Calculated properties

Within r2SCAN+rVV10, the reaction Ge2H6(g) + Cl* → GeH3* + GeH3Cl(g) (exchange with a surface group; the two bonds swap partners) at a surface Si atom that is rebonded to a step on Si(001)-(2×1)-Cl surface with SB steps (rebonded) (4.73 nm² surface cell) (remark: not checked against measurements) is found to have a ΔE$_{ads}$ before reaction (negative if bound) of -0.33 eV and a reaction energy at the most stable site found, from separated reactants to separated products of 0.11 eV.
The reaction O-Hf(NEtMe)2(OH)* + H2O → O-Hf(NEtMe)(OH)2* + HNEtMe (co-reactant's ligand exchange; following O-H* + Hf(NEtMe)4 → O-Hf(NEtMe)3* + HNEtMe and then O-Hf(NEtMe)3* + H2O → O-Hf(NEtMe)2(OH)* + HNEtMe; the grafted Hf is bonded to one O and one OH of the surface) on α-cristobalite SiO2(101) with 4.9 single silanols per nm² (1.63 nm² cell) was studied in ωB97M-V//r2SCAN+rVV10 (remark: not checked against measurements), where its ΔE$_{ads}$ before reaction (negative if bound) equals -0.76 eV, its energy of the separated products relative to the separated reactants equals -0.33 eV, its reaction energy at the most stable site found, from separated reactants to separated products equals -0.57 eV, its pre-desorption reaction energy, from separated reactants to adsorbed products equals -1.21 eV and its desorption energy of the volatile product equals 0.88 eV.
The reaction Hf(NEtMe)4 → Hf(NEtMe)3* + NEtMe* (dissociative adsorption) on bare monoclinic HfO2(-111) (1.31 nm² cell) was studied in HSE06-D3(BJ)//r2SCAN+rVV10 (remark: not checked against measurements; a more strongly bound state lies off this path), where its ΔE$_{ads}$ before reaction (negative if bound) equals -3.85 eV.
Within rev-vdW-DF2//r2SCAN+rVV10, the etch step Cl2(g) → Cl (on the site's neighbour Ge and the site's own Ge) + Cl (on the site's own Ge), with the surface's Ge-Ge parted (the first reaction of Cl2 near the Ge-Si back bond of (*Ge)(*Si)GeCl2; once the site has reacted with 1 Cl2) on Si0.5Ge0.5(100)-(2×1), with one Cl on each dimer atom (at a site with one Ge that starts bonded to Cl at 2.18, Cl at 2.27, Si at 2.44 and Ge at 2.52 Å, 1.22 nm² cell) (remark: not checked against measurements; includes the strain of a crowded layer; one random arrangement of the alloy) is found to have an energy of adsorption before reaction (negative = favourable) of -0.22 eV and a ΔE (separated reactants → product) of -1.69 eV.